Formula; Symmetry; Theory; Result
Sc₂IrGa; P4/mmm, No. 123; DFT-r2SCAN; "abs(CQ) for Ir 102 MHz; highest zero-field quadrupole resonance frequency of the Ir nuclei 51.1 MHz"
Ba₂AuZn; P4/mmm, No. 123; DFT-r2SCAN; "abs(CQ) for Au 126 MHz; highest zero-field quadrupole resonance frequency of the Au nuclei 63.0 MHz"
EuAuIn₂; Cmcm, No. 63; DFT-r2SCAN; "abs(CQ) for Au 68.3 MHz; highest zero-field quadrupole resonance frequency of the Au nuclei 38.7 MHz"
Ta₂CuAu; P4mm, No. 99; DFT-r2SCAN; "abs(CQ) for Au 92.3 MHz; highest zero-field quadrupole resonance frequency of the Au nuclei 46.2 MHz"
Y₂NiAuGa₄; Amm2, No. 38; DFT-r2SCAN; "abs(CQ) for Au 152 MHz; highest zero-field quadrupole resonance frequency of the Au nuclei 76.0 MHz"
LaAu₂In; P6₃/mmc, No. 194; DFT-r2SCAN; "abs(CQ) for Au 13.9 MHz; highest zero-field quadrupole resonance frequency of the Au nuclei 6.95 MHz"
BaAuIn₂Sn; I4mm, No. 107; DFT-r2SCAN; "abs(CQ) for Au 83.8 MHz; highest zero-field quadrupole resonance frequency of the Au nuclei 41.9 MHz"
Zr2Ir2Ga; C2/c; DFT-r2SCAN; "abs(CQ) for Ir 646 MHz; highest zero-field quadrupole resonance frequency of the Ir nuclei 362 MHz"